First-principles data

A Ga atom (with a share of the trapped electrons; neighbours O at 1.82, 1.83 and 1.91 Å; nearest metal Ga at 2.48 Å; 3.33 Å from the defect) at an O vacancy holding one H (charge -1; as H on metal; the missing O was bonded to 1 In, 1 Ga and 1 Zn; nearest metals Zn at 1.9 Å, In at 2.2 Å, Ga at 2.4 Å, Ga at 3.0 Å and Ga at 3.4 Å) in non-crystalline In–Ga–Zn oxide with [In]:[Ga]:[Zn] = 2:1:1 was studied in r²SCAN (remark: a learned potential made the glass; metals trap two of the electrons, and in HSE06 such forms are almost never as stable as charge +1; includes a lasting rearrangement of the glass), where its gain of s electrons in the atom's sphere (relative to the same atom without the defect) equals 0.07. Within r²SCAN, an In atom (with a share of the trapped electrons; neighbours O at 2.04, 2.11 and 2.16 Å; nearest metal In at 2.84 Å; 3.18 Å from the defect) at interstitial H (charge -1; as a hydroxyl; nearest metals In at 2.6 Å, In at 2.6 Å, In at 2.7 Å, Ga at 2.8 Å and Ga at 2.9 Å) in amorphous In-Ga mixed oxide with a molar In-to-Ga ratio of 3:1 (remark: a learned potential made the glass; it may ionize in a larger cell; metals trap two of the electrons, and in HSE06 such forms are almost never as stable as charge +1) is found to have a gain of s electrons in the atom's sphere (relative to the same atom without the defect) of 0.14. A Zn atom (with a share of the trapped electrons; neighbours O at 1.96, 2.02 and 2.05 Å; nearest metal Ga at 2.34 Å; 2.4 Å from the defect) at interstitial H (charge -1; as a hydroxyl; nearest metals Zn at 2.4 Å, Zn at 2.5 Å, Zn at 2.6 Å, In at 2.6 Å and Ga at 2.8 Å) in non-crystalline InGaZnO4 was studied in r²SCAN (remark: a learned potential made the glass; it may ionize in a larger cell; metals trap two of the electrons, and in HSE06 such forms are almost never as stable as charge +1), where its gain of s electrons in the atom's sphere (relative to the same atom without the defect) equals 0.06. Within r²SCAN, an In atom (with a share of the trapped electrons; neighbours O at 2.05, 2.14, 2.15 and 2.37 Å; nearest metal In at 2.82 Å; 5.1 Å from the defect) at interstitial H (charge -1; as a hydroxyl; nearest metals Zn at 2.3 Å, In at 2.4 Å, In at 2.7 Å, In at 2.8 Å and In at 3.0 Å) in non-crystalline In–Ga–Zn oxide with [In]:[Ga]:[Zn] = 3:1:2 (remark: a learned potential made the glass; metals trap two of the electrons, and in HSE06 such forms are almost never as stable as charge +1; includes a lasting rearrangement of the glass) is found to have a gain of s electrons in the atom's sphere (relative to the same atom without the defect) of 0.10. Within r²SCAN, a Ga atom (with a share of the trapped electrons; neighbours O at 1.86, 1.90, 2.01 and 2.18 Å; nearest metal In at 2.65 Å; 1.58 Å from the defect) at an O vacancy (charge 0; the missing O was bonded to 1 In and 3 Ga; nearest metals In at 1.5 Å, Ga at 1.6 Å, Ga at 2.7 Å, Ga at 2.7 Å and Ga at 3.1 Å) in amorphous In-Ga mixed oxide with a molar In-to-Ga ratio of 1:1 (remark: a learned potential made the glass; includes a lasting rearrangement of the glass) is found to have a gain of s electrons in the atom's sphere (relative to the same atom without the defect) of 0.08. Within r²SCAN, a Ga atom (with a share of the trapped electrons; neighbours O at 1.88, 1.98 and 2.01 Å; nearest metal In at 2.75 Å; 2.5 Å from the defect) at interstitial H (charge -1; as a hydroxyl; nearest metals Ga at 2.5 Å, Ga at 2.7 Å, In at 2.8 Å, In at 3.0 Å and Ga at 3.2 Å) in amorphous In-Ga-Zn oxide (In:Ga:Zn = 2:3:1) (remark: a learned potential made the glass; it may ionize in a larger cell; metals trap two of the electrons, and in HSE06 such forms are almost never as stable as charge +1) is found to have a gain of s electrons in the atom's sphere (relative to the same atom without the defect) of 0.17. A Zn atom (with a share of the trapped electrons; neighbours O at 1.95, 2.00 and 2.02 Å; nearest metal Zn at 2.62 Å; 1.8 Å from the defect) at an O vacancy (charge 0; the missing O was bonded to 4 Zn; nearest metals Zn at 1.6 Å, Zn at 1.7 Å, Zn at 1.8 Å, Zn at 1.9 Å and Zn at 2.7 Å) in amorphous In-Ga-Zn oxide (In:Ga:Zn = 1:3:6) was studied in r²SCAN (remark: a learned potential made the glass), where its gain of s electrons in the atom's sphere (relative to the same atom without the defect) equals 0.05. Within r²SCAN, an In atom (with a share of the trapped electrons; neighbours O at 2.15, 2.18, 2.21, 2.22 and 2.25 Å; nearest metal In at 2.89 Å; 2.55 Å from the defect) at interstitial H (charge -1; as a hydroxyl; nearest metals Zn at 2.3 Å, Zn at 2.5 Å, In at 2.5 Å, In at 2.8 Å and Ga at 3.0 Å) in amorphous In-Ga-Zn oxide (In:Ga:Zn = 3:1:1) (remark: a learned potential made the glass; metals trap two of the electrons, and in HSE06 such forms are almost never as stable as charge +1; includes a lasting rearrangement of the glass) is found to have a gain of s electrons in the atom's sphere (relative to the same atom without the defect) of 0.05. Within r²SCAN, a Ga atom (with a share of the trapped electrons; neighbours O at 1.85, 1.89 and 1.92 Å; nearest metal Ga at 2.51 Å; 1.54 Å from the defect) at an O vacancy (charge 0; the missing O was bonded to 1 In and 2 Ga; nearest metals Ga at 1.5 Å, Ga at 1.6 Å, In at 2.7 Å, Zn at 3.3 Å and In at 3.5 Å) in non-crystalline In–Ga–Zn oxide with [In]:[Ga]:[Zn] = 1:3:2 (remark: a learned potential made the glass) is found to have a gain of s electrons in the atom's sphere (relative to the same atom without the defect) of 0.08. An In atom (with a share of the trapped electrons; neighbours O at 2.12, 2.16, 2.18 and 2.20 Å; nearest metal In at 3.09 Å; 2.07 Å from the defect) at an O vacancy (charge 0; the missing O was bonded to 3 In and 1 Zn; nearest metals In at 1.7 Å, In at 2.1 Å, Zn at 2.4 Å, In at 2.7 Å and Zn at 3.1 Å) in non-crystalline In–Ga–Zn oxide with [In]:[Ga]:[Zn] = 4:2:3 was studied in r²SCAN (remark: a learned potential made the glass; it may ionize in a larger cell), where its gain of s electrons in the atom's sphere (relative to the same atom without the defect) equals 0.09. An In atom (with a share of the trapped electrons; neighbours O at 2.12, 2.17, 2.17 and 2.21 Å; nearest metal In at 2.84 Å; 3.59 Å from the defect) at interstitial H (charge -1; as a hydroxyl; nearest metals Ga at 2.6 Å, Ga at 2.6 Å, In at 2.8 Å, Ga at 3.1 Å and Ga at 3.1 Å) in amorphous In-Ga mixed oxide with a molar In-to-Ga ratio of 1:5 was studied in r²SCAN (remark: a learned potential made the glass; metals trap two of the electrons, and in HSE06 such forms are almost never as stable as charge +1), where its gain of s electrons in the atom's sphere (relative to the same atom without the defect) equals 0.09.